carbon at the Σ9 (221)[1-10] symmetric tilt grain boundary in fcc copper, most favorable interstitial site, 1 solute per 0.77 nm² of boundary | r2SCAN meta-GGA (remark: this method missed its lab check) | energy change on moving the solute from an interstitial site in bulk Cu to the segregation site: -0.70 eV